With DFT-r2SCAN, we obtain for ErPt6Ga3 in R-3c a shear modulus of 50 GPa and a Young's modulus of 136 GPa.
With DFT-r2SCAN, we obtain for TiRuO4 in Cmmm, #65 a shear modulus of 110 GPa and a Young's modulus of 287 GPa.
Calculations on WPtAg in I4mm, #107 with DFT-r2SCAN yield a shear modulus of 74 GPa and a Young's modulus of 197 GPa.
Calculations on CaAl2S4 in Pnma, #62 with DFT-r2SCAN yield a shear modulus of 29 GPa and a Young's modulus of 76 GPa.
Calculations on Ta6CN2 in P-31m, #162 with DFT-r2SCAN yield a shear modulus of 140 GPa and a Young's modulus of 363 GPa.
With DFT-r2SCAN, we obtain for Zr2V2C3 in C2/m, #12 a shear modulus of 135 GPa and a Young's modulus of 332 GPa.
Calculations on CdBe4Te5 in I-4m2 with r2SCAN+rVV10 yield a shear modulus of 32 GPa and a Young's modulus of 81 GPa.
With DFT-r2SCAN, we obtain for PtTlPb in F-43m, #216 a shear modulus of 22 GPa and a Young's modulus of 60 GPa.
With r2SCAN+rVV10, we obtain for TaOBr3 in P4_2/mnm, #136 a shear modulus of 17 GPa and a Young's modulus of 42 GPa.
With r2SCAN+rVV10, we obtain for Na3AlTe3 in Cmce, #64 a shear modulus of 7 GPa and a Young's modulus of 19 GPa.
With r2SCAN+rVV10, we obtain for PaOF3 in R-3c, #167 a shear modulus of 81 GPa and a Young's modulus of 186 GPa.
Calculations on CoSi3P3 in Cm, #8 with DFT-r2SCAN yield a shear modulus of 100 GPa and a Young's modulus of 236 GPa.